tetragonal AsMnTl (No. 129); r²SCAN; theoretical density 7.54 g/cc; E$_{coh}$ per atom 3.04 eV/atom; DOS at the Fermi level 0.059 per eV per atom
rhombohedral B$_6$Fe$_2$Pr$_5$ (No. 166), nonmagnetic calculation; GGA-PBE; theoretical density 6.74 g/cc; DOS at the Fermi level 0.69 per eV per atom
cubic H$_6$LiNa$_2$Ni (No. 225); r²SCAN; theoretical density 2.23 g/cc; ΔE vs. competing phases 47 meV per atom; E$_{coh}$ per atom 2.49 eV/atom; DOS at the Fermi level 0.11 per eV per atom
cubic La$_2$MgZn (No. 225); r²SCAN; theoretical density 5.31 g/cc; ΔE vs. competing phases 42 meV per atom; E$_{coh}$ per atom 2.95 eV/atom; DOS at the Fermi level 0.99 per eV per atom
TaNbN (P31m); GGA-PBEsol; theoretical density 12.12 g/cc; DOS at the Fermi level 0.36 per eV per atom
rhombohedral F$_6$HgPb (No. 148); r²SCAN; theoretical density 6.78 g/cc; ΔE vs. competing phases -11 meV per atom; E$_{coh}$ per atom 2.97 eV/atom
orthorhombic lithium perchlorate (No. 63); r²SCAN; theoretical density 2.59 g/cc; ΔE vs. competing phases 65 meV per atom; E$_{coh}$ per atom 3.02 eV/atom [experiment: LiClO4 (Pnma): density = 2.43 g/cm³ (given as specific gravity)]
Pb₄PrTe₅ (R3̄m, #166); r²SCAN; theoretical density 7.57 g/cc; ΔE vs. competing phases 79 meV per atom; DOS at the Fermi level 0.46 per eV per atom
tetragonal Mg$_2$Th (No. 139); r²SCAN; theoretical density 5.88 g/cc; E$_{coh}$ per atom 3.10 eV/atom; DOS at the Fermi level 0.665 per eV per atom
monoclinic AlCRb (No. 12); r2SCAN+rVV10; theoretical density 2.96 g/cc; ΔE vs. competing phases 462 meV per atom; E$_{coh}$ per atom 3.77 eV/atom
Na2FeIO6 (R3); r²SCAN; theoretical density 4.37 g/cc; ΔE vs. competing phases -26 meV per atom; E$_{coh}$ per atom 3.77 eV/atom
Ba2CrOsO6 (P-3m1); r2SCAN+U; theoretical density 7.71 g/cc; ΔE vs. competing phases -42 meV per atom
tetragonal FeO$_7$RuSr$_3$ (No. 107); r2SCAN+U; theoretical density 5.59 g/cc; ΔE vs. competing phases 39 meV per atom; DOS at the Fermi level 0.08 per eV per atom
rhombohedral La$_4$MgO$_4$Te$_3$ (No. 166); r²SCAN; theoretical density 6.11 g/cc; ΔE vs. competing phases 124 meV per atom; E$_{coh}$ per atom 5.80 eV/atom
Nb2I7 (C2); r2SCAN+rVV10; theoretical density 5.46 g/cc; ΔE vs. competing phases 73 meV per atom; E$_{coh}$ per atom 3.16 eV/atom
orthorhombic manganese(IV) oxide (No. 65); r2SCAN+U; theoretical density 4.98 g/cc; ΔE vs. competing phases 102 meV per atom; DOS at the Fermi level 0.13 per eV per atom [experiment: MnO2 (pyrolusite, rutile type, P42/mnm): density = 5.234 g/cm³ (298 K, X-ray density)]